Calculated properties

formula & space group & method & result \\
\hline
Li2PtSe2 & Cmc21 & r²SCAN, of the electrons alone & birefringence 0.912; refractive index 2.909 \\
Zn2RbAs2H & P3m1, No. 156 & DFT-r2SCAN & volume 22.0 Å³/atom \\
Li6BeO4 & C2/c & DFT-r2SCAN & formation energy -2.12 eV/atom \\
OsReTiSb & P4/nmm, No. 129 & r²SCAN+rVV10 & shear modulus 121 GPa; Young's modulus 313 GPa \\